Computed values

Cs2CuAuI6 (space group I4/mmm)
functional: TASK
calculated energy band gap: 1.0 eV

Mo2AlCo5 (space group Amm2)
functional: HSE
calculated energy band gap: 0.0 eV

Nb7Pt (space group R-3m)
functional: HSE
calculated energy band gap: 0.0 eV

PdCoCu4 (space group Pmmm)
functional: PBEsol+SOC
calculated energy band gap: 0.0 eV

D022 NbPd3, (001) plane strained biaxially by +2.4%
functional: GGA-PBEsol
calculated energy band gap: 0.0 eV

BaCdTiSe4 (space group P21/m), at the lattice parameters of BaSrTiSe4
functional: LDA
remark: doubtful: a control may not isolate what it is meant to, or may not be quite as described
calculated energy band gap: 1.1 eV

C26H16Te2 (space group P2/c)
functional: HSE06+D3(BJ)
calculated energy band gap: 2.8 eV

Zr4RuSi4 (space group C2/m)
functional: AM05
calculated energy band gap: 0.0 eV